Calculated properties

DFT-r2SCAN gives Mn2NiSn3 [Cmmm] an electron occupation of the 5p subshell per tin atom of 2.9 and a mean energy of the filled tin 5p states measured from the Fermi level of -3.38 eV. DFT-r2SCAN predicts that MnPd2Pt8 [C2/m] (remark: metallic, and in good metals electrons carry most of the heat) has a K/G of 3.28, a compressional wave velocity of 4.27 km s⁻¹, a vt of 1.99 km s⁻¹, an average elastic wave velocity vm of 2.24 km s⁻¹, a Debye characteristic temperature of 270 K and a minimum lattice thermal conductivity of 0.75 W/m·K. r2SCAN+rVV10 gives C16H12CdN10S2 [P-1] a zz component of the Cd electric-field-gradient tensor in its principal axis system of 8.72 ×10²¹ V/m², an electric field gradient asymmetry η at the cadmium nucleus of 0.54, a zz component of the S electric-field-gradient tensor in its principal axis system of 20.9 ×10²¹ V/m², an electric field gradient asymmetry η at the sulfur nucleus of 0.26, a magnitude of e²qQ/h at the S site of 35.0 MHz and a S NQR frequency ν_NQR (highest line) of 17.7 MHz. DFT-r2SCAN predicts that orthorhombic BaCu₅P₃ [Cmcm] has an optical absorption per unit volume of a small spherical particle in water between 400 and 700 nm of 12 μm²/μm³ and an optical absorption per unit volume of a small spherical particle in water between 700 and 1350 nm of 10 μm²/μm³. r2SCAN+rVV10 gives monoclinic K₂CaThS₄ [P2/m] a zz component of the Ca electric-field-gradient tensor in its principal axis system of 1.10 ×10²¹ V/m², an electric field gradient asymmetry η at the calcium nucleus of 0.20, a magnitude of e²qQ/h at the Ca site of 1.08 MHz, a Ca NQR frequency ν_NQR (highest line) of 0.231 MHz, a zz component of the Th electric-field-gradient tensor in its principal axis system of 19.1 ×10²¹ V/m² and an electric field gradient asymmetry η at the thorium nucleus of 0.78. DFT-r2SCAN gives orthorhombic ScRu₂SiC [Cmcm] a zz component of the Sc electric-field-gradient tensor in its principal axis system of 0.70 ×10²¹ V/m², an electric field gradient asymmetry η at the scandium nucleus of 0.09, a magnitude of e²qQ/h at the Sc site of 3.71 MHz, a Sc NQR frequency ν_NQR (highest line) of 0.795 MHz, a zz component of the Ru electric-field-gradient tensor in its principal axis system of -8.94 ×10²¹ V/m² and an electric field gradient asymmetry η at the ruthenium nucleus of 0.42. DFT-r2SCAN predicts that tetragonal SrCrCoP₂ [I4̄m2] has an electron occupation of the 3d subshell per chromium atom of 5.2, a mean energy of the filled chromium 3d states measured from the Fermi level of -2.38 eV, an electron occupation of the 3d subshell per cobalt atom of 8.0, a mean energy of the filled cobalt 3d states measured from the Fermi level of -1.90 eV, an electron occupation of the 3p subshell per phosphorus atom of 4.1 and a mean energy of the filled phosphorus 3p states measured from the Fermi level of -3.88 eV. r2SCAN+U predicts that monoclinic BaCaVF₇ [P2₁/c] has an E_f of -3.83 eV/atom. DFT-r2SCAN gives Zr3NiIr2Al3 [P-62m] an interband ε2 averaged over 800–2500 nm of 32. DFT-r2SCAN predicts that CuAu8In2 [Immm] has an interband ε2 averaged over 800–2500 nm of 32. r2SCAN+U predicts that cubic RbNiF₃ has a Néel temperature of 168 K, a molecular-field ordering temperature of 236 K, a Weiss temperature θW of -253 K, a bandwidth of the spin-wave dispersion of 61 meV and a maximum magnon propagation speed of 22 km s⁻¹. When RbNiF3 (6H, P63/mmc) is measured, the Curie-Weiss temperature is -300 K (Curie-Weiss susceptibility fit). DFT-r2SCAN predicts that hexagonal TiAuGa [P6₃/mmc] has a Ti 3d PDOS at EF (states/eV/Ti atom) of 1.24, an Au 5d PDOS at EF (states/eV/Au atom) of 0.11, a Ga 4s PDOS at EF (states/eV/Ga atom) of 0.008 and a Ga 4p PDOS at EF (states/eV/Ga atom) of 0.18. r2SCAN+rVV10 shifted to the HSE06 gap predicts that C4H2CuN2O2 [C2/c] has a refractive index in the long-wavelength limit of 1.82, an optical permittivity ε_opt of 3.32, a n(589 nm) of 1.87, a long-wavelength birefringence of 0.265, a Δn(589 nm) of 0.302 and an Abbe coefficient of 22. DFT-r2SCAN gives orthorhombic Y₂BeO₄ [Pnma] an elastic stiffness constant C11 of 269 GPa, an elastic stiffness constant C12 of 98.1 GPa, an elastic stiffness constant C13 of 72.1 GPa, an elastic stiffness constant C22 of 239 GPa, an elastic stiffness constant C23 of 70.0 GPa and an elastic stiffness constant C33 of 137 GPa. r2SCAN+rVV10 gives monoclinic NaAg₂ThCl₈ [P2/m] an effective mass of electrons of 11.00 m0. r2SCAN + SOC predicts that orthorhombic NaGeSbO₅ [Pna2₁] has a valence-band spin splitting Δv of 0.00 meV and a SOC-induced conduction-band spin splitting of 0.00 meV.